C$_{2}$GaZr$_{4}$ [Cmcm] / r2SCAN-L / density of states within about 0.4 eV of the Fermi level: 0.500 states/eV per atom
VPdAu [I4mm], (110) surface, 9.7 Å film / LDA (remark: doubtful: it includes the strain energy of another functional's geometry) / surface energy: 2.09 J/m2
CdO$_{5}$SiSn [C2/c], neutral vacancy on the cadmium sublattice, 48-atom cell / HSE06 / mean outward shift of the defect site's first shell of neighbours: 0.058 Å / largest shift of a host atom: 0.217 Å
S$_{2}$Sn$_{3}$Te$_{2}$ [P$\bar{1}$] / r2SCAN+D3(BJ) / density of states within about 0.4 eV of the Fermi level: 0.347 states/eV per atom
Ni$_{2}$YZn$_{4}$(100) slab [I4/mmm], 9.5 Å film / HSE06 (remark: doubtful: it includes the strain energy of another functional's geometry) / surface energy: 1.20 J/m2
As$_{2}$BaO$_{6}$ [C2/c], phosphorus on the arsenic site (6-fold site), 1 in 8 / HSE06 (remark: doubtful: it includes the strain energy of another functional's geometry) / substitution energy: -2.43 eV
Al$_{6}$Cu$_{2}$NiPt [Cm], manganese on the platinum site, 1 in 4 / MACE-MPA-0 (machine-learned potential) / substitution energy: 2.08 eV
BaNiCu2 [R-3m], Zn substituting for Cu, 1 in 16 / PBEsol / substitution energy: -0.35 eV
Ag$_{7}$PdPt [P$\bar{6}$] / EAM (force field) / shear modulus (Hill average): 32.95 GPa / Young's modulus (Hill average): 90.15 GPa / highest zone-centre vibration of the computed cell: 174.0 cm⁻¹ / energy of mixing from Pd2Ag7 and Pt2Ag7 in the P-62m structure: -0.246 meV/atom / Poisson's ratio (Hill average): 0.368 / longitudinal speed of sound in a polycrystal: 3.666 km/s
Pb$_{3}$SSn$_{2}$Te$_{4}$(11$\bar{2}$0) slab [R3m], 6.7 Å film / PBEsol / electron affinity: 4.11 eV
CdH$_{10}$K$_{6}$Zn [I$\bar{4}$2m] / PBEsol / volume: 17.5 Å³/atom
Ta2Co3Sn, (10-10) film, about 13 Å thick (on the ordered crystal's own axes), with Ni for the outermost Co / r2SCAN / density of states within about 0.2 eV of the Fermi level: 1.138 states/eV per atom
Rb$_{6}$SeTe$_{5}$ [P31m] / r2SCAN / energy of formation: -1.04 eV/atom
Co$_{2}$Fe$_{3}$Ni$_{7}$ [Pm], zinc on the nickel site (site 3 of 4), 1 in 14 / HSE06 (remark: doubtful: it includes the strain energy of another functional's geometry) / substitution energy: 0.45 eV
Mo$_{2}$Ta$_{3}$W [P4/mmm] / PBEsol / elastic constant C33: 397.3 GPa / elastic constant C44: 67.15 GPa / Poisson's ratio (Hill average): 0.352 / longitudinal speed of sound in a polycrystal: 4.824 km/s / transverse speed of sound in a polycrystal: 2.303 km/s / elastic Debye temperature: 303.6 K
At$_{2}$FLa [R3m], two-dimensional crystal, 2 layers / rVV10 (remark: doubtful: the result may have an error that comes from the set-up or the analysis) / electron affinity: 3.82 eV
half-Heusler ZrPdGe [F-43m], (110) surface, 10.8 Å film / HSE06 / ionization energy: 4.06 eV
W4Ni9 [R-3m], (10-11) surface, 11.8 Å film / PBEsol / density of states within about 0.2 eV of the Fermi level: 1.143 states/eV per atom
RhPd5 [P4/mmm] / r2SCAN+SOC / computed band gap: 0.00 eV
LaPtSbO6 [P312], (11-20) surface, 10.5 Å film / HSE06 / electron affinity: 4.55 eV
BiMg$_{2}$O$_{6}$Y [R3], neutral vacancy on the yttrium sublattice, 40-atom cell / DD-r2SCANH (remark: doubtful) / computed widest gap near the Fermi level: 3.395 eV
Mg$_{4}$Zn$_{3}$ [R$\bar{3}$], neutral vacancy on the zinc sublattice, 28-atom cell, Zn-rich / r2SCAN / defect formation energy: 0.41 eV
Cr$_{2}$CuPt$_{9}$ [P4/mmm], molybdenum on the chromium site, 1 in 8 / MACE-MPA-0 (machine-learned potential) / substitution energy: -0.22 eV
CrB-type yttrium monosilicide, lanthanum on the yttrium site, 1 in 16 / r2SCAN / lattice constant a: 4.310 Å / lattice constant b: 10.61 Å / lattice constant c: 3.850 Å / mean distance from the doped site to its 7 nearest neighbours: 3.080 Å / change in volume per atom: 1.288 %